Crystal	Case	Method	Remark	Infrared intensity (per cell, summed over both in-plane directions) [km/mol]
alpha-cristobalite SiO2 (101) surface carrying 4.9 × 10¹⁴ single silanols/cm²	band of the antisymmetric C-H stretch of CH3 bonded to In (4 modes per cell) at the reacting site after the step Hf-O-H* + InMe3 → Hf-O-InMe2* + CH4 (earlier: HfCl4 binds at O-H and loses Cl as HCl, then H2O replaces the grafted group's Cl with OH, releasing HCl (three times)), supercell cross-section 1.6 nm²	GGA-PBEsol	not checked against measurements; noisy force constants; the product may have lower forms; rough, from few k-points	13